Computed values

Task: estimate the r2SCAN meta-GGA result for Y6CSe3S2 (space group C2/m, #12).
Answer: V_zz at the C nucleus 0.08 ×10²¹ V/m², quadrupole asymmetry parameter for carbon 0.43, V_zz at the S nucleus -0.76 ×10²¹ V/m², quadrupole asymmetry parameter for sulfur 0.06, absolute value of the nuclear quadrupole coupling constant of sulfur 1.28 MHz and maximum sulfur nuclear quadrupole resonance (NQR) frequency 0.640 MHz

Task: estimate the r2SCAN meta-GGA result for Ra4AmO5 (space group I4, #79).
Answer: V_zz at the Ra nucleus -16.3 ×10²¹ V/m² and quadrupole asymmetry parameter for radium 0.55

Task: estimate the r2SCAN meta-GGA result for TaV4Fe5 (space group P4/mmm, #123).
Answer: V_zz at the Ta nucleus 2.24 ×10²¹ V/m², quadrupole asymmetry parameter for tantalum 0.00, absolute value of the nuclear quadrupole coupling constant of tantalum 172 MHz and maximum tantalum nuclear quadrupole resonance (NQR) frequency 36.8 MHz

Task: estimate the r2SCAN+U result for KCu4F8 (space group C2/m, #12).
Answer: V_zz at the K nucleus -2.11 ×10²¹ V/m², quadrupole asymmetry parameter for potassium 0.31, absolute value of the nuclear quadrupole coupling constant of potassium 3.08 MHz and maximum potassium nuclear quadrupole resonance (NQR) frequency 1.56 MHz

Q: What does r2SCAN+rVV10 give for Cs2AgTaS4 (space group Fddd, #70)?
A: The V_zz at the Ta nucleus is -3.33 ×10²¹ V/m², the quadrupole asymmetry parameter for tantalum is 0.26, the absolute value of the nuclear quadrupole coupling constant of tantalum is 255 MHz, the maximum tantalum nuclear quadrupole resonance (NQR) frequency is 54.4 MHz, the V_zz at the S nucleus is 4.61 ×10²¹ V/m² and the quadrupole asymmetry parameter for sulfur is 0.29.

Q: What does r2SCAN meta-GGA give for Y8P3NS3 (space group R-3m, #166)?
A: The V_zz at the P nucleus is -0.87 ×10²¹ V/m², the quadrupole asymmetry parameter for phosphorus is 0.19, the V_zz at the N nucleus is -0.32 ×10²¹ V/m², the quadrupole asymmetry parameter for nitrogen is 0.00, the absolute value of the nuclear quadrupole coupling constant of nitrogen is 0.158 MHz and the maximum nitrogen nuclear quadrupole resonance (NQR) frequency is 0.118 MHz.

Q: What does r2SCAN+rVV10 give for Ag2In2Se3S (space group C2, #5)?
A: The V_zz at the Ag nucleus is 6.98 ×10²¹ V/m², the quadrupole asymmetry parameter for silver is 0.80, the V_zz at the In nucleus is 1.76 ×10²¹ V/m², the quadrupole asymmetry parameter for indium is 0.16, the absolute value of the nuclear quadrupole coupling constant of indium is 32.9 MHz and the maximum indium nuclear quadrupole resonance (NQR) frequency is 5.47 MHz.

Q: What does r2SCAN meta-GGA give for BaTeO4 (space group I41/a)?
A: The V_zz at the O nucleus is 15.2 ×10²¹ V/m², the quadrupole asymmetry parameter for oxygen is 0.05, the absolute value of the nuclear quadrupole coupling constant of oxygen is 9.43 MHz and the maximum oxygen nuclear quadrupole resonance (NQR) frequency is 2.83 MHz.

Task: estimate the r2SCAN meta-GGA result for Pb2ZnTeO6 (space group C2/m, #12).
Answer: V_zz at the Pb nucleus -5.16 ×10²¹ V/m², quadrupole asymmetry parameter for lead 0.29, V_zz at the Zn nucleus -1.17 ×10²¹ V/m², quadrupole asymmetry parameter for zinc 0.49, absolute value of the nuclear quadrupole coupling constant of zinc 3.46 MHz and maximum zinc nuclear quadrupole resonance (NQR) frequency 0.995 MHz

Q: What does r2SCAN meta-GGA give for ScGaGe2 (space group I4/mmm, #139)?
A: The V_zz at the Sc nucleus is -0.96 ×10²¹ V/m², the quadrupole asymmetry parameter for scandium is 0.00, the absolute value of the nuclear quadrupole coupling constant of scandium is 5.13 MHz, the maximum scandium nuclear quadrupole resonance (NQR) frequency is 1.10 MHz, the V_zz at the Ga nucleus is 8.12 ×10²¹ V/m² and the quadrupole asymmetry parameter for gallium is 0.00.

Task: estimate the r2SCAN meta-GGA result for Sr2NiZn4Ga3 (space group P-4m2, #115).
Answer: V_zz at the Sr nucleus -0.93 ×10²¹ V/m², quadrupole asymmetry parameter for strontium 0.80, absolute value of the nuclear quadrupole coupling constant of strontium 6.86 MHz, maximum strontium nuclear quadrupole resonance (NQR) frequency 1.08 MHz, V_zz at the Ni nucleus 1.47 ×10²¹ V/m² and quadrupole asymmetry parameter for nickel 0.00

Task: estimate the r2SCAN meta-GGA result for Ba3SrAu4 (space group Im-3m, #229).
Answer: V_zz at the Ba nucleus -2.84 ×10²¹ V/m², quadrupole asymmetry parameter for barium 0.00, absolute value of the nuclear quadrupole coupling constant of barium 16.2 MHz, maximum barium nuclear quadrupole resonance (NQR) frequency 8.09 MHz and V_zz at the Sr nucleus 0.00 ×10²¹ V/m²

Task: estimate the r2SCAN+rVV10 result for Y2HgI6 (space group P-31m, #162).
Answer: V_zz at the Y nucleus -0.54 ×10²¹ V/m², quadrupole asymmetry parameter for yttrium 0.00, V_zz at the I nucleus -16.2 ×10²¹ V/m², quadrupole asymmetry parameter for iodine 0.03, absolute value of the nuclear quadrupole coupling constant of iodine 270 MHz and maximum iodine nuclear quadrupole resonance (NQR) frequency 81.0 MHz

Q: What does r2SCAN meta-GGA give for Mg2Rh5ZnB2 (space group P4/mbm, #127)?
A: The V_zz at the Mg nucleus is -0.48 ×10²¹ V/m², the quadrupole asymmetry parameter for magnesium is 0.10, the absolute value of the nuclear quadrupole coupling constant of magnesium is 2.29 MHz, the maximum magnesium nuclear quadrupole resonance (NQR) frequency is 0.687 MHz, the V_zz at the Zn nucleus is 0.11 ×10²¹ V/m² and the quadrupole asymmetry parameter for zinc is 0.00.

Task: estimate the r2SCAN meta-GGA result for V6FeIn (space group Pm-3, #200).
Answer: V_zz at the V nucleus 2.95 ×10²¹ V/m², quadrupole asymmetry parameter for vanadium 0.93, absolute value of the nuclear quadrupole coupling constant of vanadium 3.70 MHz, maximum vanadium nuclear quadrupole resonance (NQR) frequency 0.719 MHz, V_zz at the Fe nucleus 0.00 ×10²¹ V/m² and V_zz at the In nucleus 0.00 ×10²¹ V/m²

Q: What does r2SCAN meta-GGA give for Sr2CaF7 (space group C2/m, #12)?
A: The V_zz at the Sr nucleus is 1.50 ×10²¹ V/m², the quadrupole asymmetry parameter for strontium is 0.63, the absolute value of the nuclear quadrupole coupling constant of strontium is 11.0 MHz, the maximum strontium nuclear quadrupole resonance (NQR) frequency is 1.78 MHz, the V_zz at the Ca nucleus is -1.67 ×10²¹ V/m² and the quadrupole asymmetry parameter for calcium is 0.13.